r²SCAN predicts that intermetallic PrAu₂In in Fm3̄m (remark: 4f moments left out) has a magnetic moment per atom of 0.00 μB/atom.
linear response in PBEsol predicts that BaInSn3 in I4mm has a λ of 0.72.
r²SCAN predicts that the strontium lanthanum cadmium hydride SrLaCdH in P4/nmm (wavelength: 633, thickness: 10) has a chroma C* of 14, a planar-surface α_s of 45 %, a visible light transmittance of a 10 nm thick film of 46 % and a bandwidth of hyperbolic dispersion of 0.00 eV.
PBEsol predicts that the zirconium platinum phosphide ZrPtP in P6₃/mmc has a magnetic moment per atom of 0.00 μB/atom.
r²SCAN gives intermetallic Ca₂Cu₁₂Al₅ in R3̄m a mass density of 5.90 g/cm^3, a formation energy with respect to competing phases of 52 meV atom⁻¹, an E_coh of 3.83 eV per atom and a D(E_F) of 0.26 per eV per atom.
r²SCAN gives HfGeS in P4/nmm (wavelength: 633, thickness: 10) a lowest principal plasma energy of 1.08 eV, a reflectance (633 nm) of 42 %, a plasmonic quality factor −ε_1/ε_2 at 633 nm of 0.00, a lightness L* of 72, a CIELAB red–green component of 0.00 and a b* color value (+ yellow, − blue) of -1.
PBE predicts that Y₃H₄Cl₂ in P3̄m1 (wavelength: 633, thickness: 10) has a chroma C* of 6, a planar-surface α_s of 66 %, a visible light transmittance of a 10 nm thick film of 56 % and a bandwidth of hyperbolic dispersion of 0.31 eV.
r²SCAN, for the best-conducting or the mean polarisation predicts that intermetallic Sr₂MgCd₂ in C2/m has an energy of the lowest-lying plasmon mode for the most conducting or the mean polarization of 8.18 eV.
r²SCAN+rVV10 predicts that cesium diiodobromide in R3m has a mean atomic volume of 42.2 Å^3/atom.
r²SCAN+rVV10 gives BaCrF8 in P-1 a magnetic moment per atom of 0.12 μB/atom.
r²SCAN+rVV10 predicts that RbScBrCl₂ in Cmcm has a magnetic moment per atom of 0.00 μB/atom.
r²SCAN predicts that CdZnGe₂O₆ in R3 has a mean atomic volume of 10.6 Å^3/atom.
r²SCAN predicts that pseudobrookite-type dialuminium titanium pentaoxide (temperature: 300, grain: 20) has a lattice thermal conductivity along the most conductive direction at 300 K (BTE, r2SCAN) of 13.28 W/m-K, an isotope-pure κ_ph at T = 300 K, averaged over directions (BTE, r2SCAN) of 12.55 W/m-K, a 4-phonon to total scattering rate ratio for heat-carrying modes (phonon BTE, r2SCAN, 300 K) of 9 % and a cutoff MFP giving half of the total lattice thermal conductivity at 300 K by the BTE with the r2SCAN meta-GGA of 100.9 nm.
r²SCAN gives the sodium copper telluride NaCuTe in Pnma a mass density of 5.43 g/cm^3 and an E_coh of 2.98 eV per atom.
HSE06, of the electrons alone, at long wavelengths gives Bi2MgTiO6 in R3 a n_max − n_min of 0.089 and a refractive index of 2.290.
r²SCAN+rVV10 gives the calcium indium telluride CaIn₂Te₄ in I422 a mean atomic volume of 33.7 Å^3/atom.